breakup of the free RuO(OH)2⁻ ion into separated RuO(OH) and OH⁻ fragments / ωB97M-V//ωB97X-D3(BJ) (remark: not checked against measurements; a ground state's spin is unsure) / dissociation energy at 0 K 3.72 eV
amorphous-phase InGaZnO4, O atom (of a hydroxyl; neighbours Ga at 1.87 Å (which has 5 O), In at 2.10 Å (6 O); H at 0.995 Å; 1.0 Å from the defect) at interstitial H (charge +1; as a hydroxyl; nearest metals Ga at 2.3 Å, In at 2.6 Å, Ga at 2.6 Å, Zn at 2.7 Å and Ga at 2.9 Å) / r2SCAN with a full core hole (remark: such values missed their lab check; a learned potential made the glass) / shift of the onset of the O K-edge absorption (relative to the same atom without the defect) 2.35 eV / shift of the centroid of the O K-edge absorption (relative to the same atom without the defect) 1.01 eV
bare W(110), reaction [C5H7O2]* + MoOF4 → F* + [C5H7O2]MoOF3* at a full inhibitor layer of acetylacetone (enol) (bound by Hacac → C5H7O2* + ½ H2; 2.7 per nm²), 1.48 nm² cell / r2SCAN+rVV10 (remark: an unconfirmed saddle) / Bader charge of the reacting W atom at the transition state 0.30 e / Bader charge of the reacting O atom at the transition state -1.15 e / Bader charge of the reacting Mo atom at the transition state 2.60 e / Bader charge of the reacting F atom at the transition state -0.76 e
monoclinic ZrO2 in P21/c, F on O's site next to interstitial H, charge 0, at a 3-fold site of O, C1 symmetry, local vibrational mode: the highest of 3 / RPBE at r2SCAN's lattice / harmonic wavenumber (72-site cell, one k-point) 1358 cm-1
amorphous HfO2 with 6.7 OH per nm², reaction O-H* + Hf(MeCp)2Me2 → O-Hf(MeCp)Me2* + MeCpH (Hf(MeCp)2Me2 = dimethylbis(methylcyclopentadienyl)hafnium) at a full inhibitor layer of acetic acid (bound by AcOH + OH* → C2H3O2* + H2O; 6.7 per nm²), less one molecule per cell,, 1.19 nm² cell, gas at 10 Pa / transition-state theory on optB88-vdW//r2SCAN+rVV10 (remark: not checked against measurements; a higher saddle may lie on the way; a surface atom is drawn up, over an unknown barrier; from a constrained structure, not a true saddle; one patch of a glass that a learned potential made; the true top may be higher; with estimated vibrations) / log10 of the net rate per site in s⁻¹, ignoring competing reactions (150 °C) -18.1 / log10 of the net rate per site in s⁻¹, ignoring competing reactions (250 °C) -15.2 / log10 of the net rate per site in s⁻¹, ignoring competing reactions (350 °C) -13.2
TiN(111), with a full layer of O in the places of the next N, and H on one O in three, N atom (in C6H19N2Si, which has no bond to the surface; bonded to H, 2 C and Si; donating an H bond to O) of reacted SiMe2(NMe2)2 (turned into C6H19N2Si (with H from the slab, with no bond to the surface)), coverage 1.08 per nm² / r2SCAN+rVV10 (remark: an idealized termination; other products may be lower) / bond length N-H 1.10 Å / bond length N-C 1.49 Å / bond length N-Si 1.85 Å / hydrogen-bond length from H to its acceptor (donated to O) 1.50 Å / height above the adsorbate-free surface's top heavy atom 2.5 Å
gas-phase dissociative ionization e⁻ + SiH3(NMe2) → SiH3 + NMe2⁺ + 2 e⁻ / B2GP-PLYP-D3(BJ)//ωB97X-D3(BJ) (remark: not checked against measurements; a ground state's spin is unsure; the ion is taken intact, though it has a lower isomer) / thermochemical threshold energy at 0 K 12.60 eV
the reaction NH2* + O* → NH* + OH* on Rh(211) / harmonic transition-state theory on r2SCAN+rVV10//rev-vdW-DF2 (remark: the same calculation in rev-vdW-DF2 missed its lab check on barriers; the slab's lower magnetic state isn't used) / log10 of the forward rate constant in s⁻¹ (200 °C, per site at unit coverages) 2.4 / log10 of the forward rate constant in s⁻¹ (300 °C, per site at unit coverages) 4.2 / log10 of the forward rate constant in s⁻¹ (400 °C, per site at unit coverages) 5.4 / log10 of the backward rate constant in s⁻¹ (300 °C, per site at unit coverages) 4.2